First-principles data

r²SCAN+D3(BJ) predicts that trigonal Al9In2GeAs2Sb10 (P3m1, trigonal) (middle pair) (remark: doubtful: the cell, or its vacuum, may be too small for this result) has a defect pairing energy (negative when pairing is favourable) of 0.017 eV.